First-principles data

Crystal; System; Theory; Remark; Forward barrier E_a,fwd, referenced to the adsorbed reactant [eV]
reaction MoF* → Mo* + F* on Mo(321) precovered with 5.4 F per nm²; in-plane cell area 1.11 nm²; RPBE//rev-vdW-DF2; the layer rearranges into a higher form than its reference, and a lower one may exist; 0.86
reaction CH3C(CH2)CHC(CH2)(CH3)O* → dmpd* + O* on Ru(10-15); dmpd: 2,4-dimethylpentadienyl; rev-vdW-DF2; this method missed its lab check; 0.61